First-principles data

compound & symmetry & system & method & ⟨dNN⟩ [Å] & geometric slab thickness excluding atomic radii [Å] & shortest interatomic distance [Å] \\
\hline
BiMn (11-20) surface & P6_3/mmc & film thickness 8.6 Å & PBE & 2.820 & 6.649 & 2.815 \\
Al6As3SbP2 (010) surface & Cm & film thickness 18.1 Å & PBEsol & 2.413 & 16.70 & 2.330 \\